{"compound": "Ta3Mn3Sb2", "space_group": "Pmm2, orthorhombic", "method": "SevenNet-l3i5 (machine-learned potential)", "formation energy [eV/atom]": 0.04}
{"compound": "ordered In0.5AlGa0.5O3", "space_group": "R3, rhombohedral", "method": "HSE", "remark": "doubtful: it includes the strain energy of another functional's geometry", "energy of mixing from InAl3O6 and InGa3O6 in the R3 structure [meV/atom]": 11.99}
{"compound": "TiMoC2", "space_group": "R-3m, rhombohedral", "system": "neutral titanium vacancy (V_Ti), supercell size: 28 atoms, reference: pure elements", "method": "GGA-PBE", "formation energy [eV]": 5.25}
{"compound": "TiFe3Co2", "space_group": "Cmmm", "system": "(100) surface, 8.0 Å film", "method": "GGA-PBEsol", "remark": "doubtful", "density of states within about 0.2 eV of the Fermi level [states/eV per atom]": 0.917, "spin polarisation near the Fermi level [%]": -45.38, "largest spin moment on one atom [μB]": 2.694}
{"compound": "zinc thiogallate (ZnGa2S4)", "system": "(101) thin film, ~9 Å thick, indexed on the ordered crystal's axes", "method": "GGA-PBEsol", "lattice constant a [Å]": 5.183, "lattice constant b [Å]": 11.86}
{"compound": "ordered Ta0.75Nb0.25S2", "space_group": "Pmm2, orthorhombic", "system": "neutral nitrogen at an interstitial site (N_i), 24-atom simulation cell", "method": "PBE+D3(BJ)", "remark": "doubtful", "density of states within about 0.4 eV of the Fermi level [states/eV per atom]": 0.424}
{"compound": "rock-salt hafnium nitride(0 0 1)", "system": "t_film = 11.3 Å", "method": "AM05", "remark": "doubtful: it includes the strain energy of another functional's geometry", "surface energy [J/m2]": 1.72}
{"compound": "RbLiO", "space_group": "P63/mmc, hexagonal", "system": "substitutional nickel on the lithium site (Ni_Li), on 1 of 8 sublattice sites", "method": "SCAN", "net spin moment of the cell [μB]": 1, "largest spin moment on one atom [μB]": 0.900}
{"compound": "BAlN2(11-20)", "space_group": "P3m1, trigonal", "system": "t_film = 8.6 Å", "method": "PBE+D4", "electron affinity [eV]": 2.43}
{"compound": "CeHfO4", "space_group": "P4/mmm, tetragonal", "method": "GGA-PBEsol", "volume [Å³/atom]": 11.8}
{"compound": "PdNiGeSi", "space_group": "Pmc21, orthorhombic", "method": "LDA", "formation energy [eV/atom]": -0.51}
{"compound": "ordered Sc0.5Ga0.25Al0.25N(1 1 0)", "space_group": "P4/mmm, tetragonal", "system": "t_film = 8.7 Å", "method": "GGA-PBEsol", "computed band gap [eV]": 0.49}
{"compound": "Bi2SbAsSeTe5", "space_group": "Pm", "method": "HSE06@PBE", "computed band gap [eV]": 0.30}
{"compound": "ordered Sc0.5Al0.5N", "space_group": "Cm, monoclinic", "method": "PET-MAD-S 1.6 (machine-learned potential)", "volume [Å³/atom]": 12.4}
{"compound": "α-tin monosulfide", "system": "two-dimensional (2D) nanosheet, 2L", "method": "rVV10", "mean distance to the nearest neighbour [Å]": 2.646, "height between the outermost atoms [Å]": 8.676, "mean spacing of the layers [Å]": 5.762}
{"compound": "ordered TiNCl0.5Br0.5", "space_group": "Pmm2, orthorhombic", "method": "PET-MAD-S 1.6+D3(BJ) (machine-learned potential)", "remark": "without LO-TO splitting", "highest zone-center phonon [cm-1]": 645}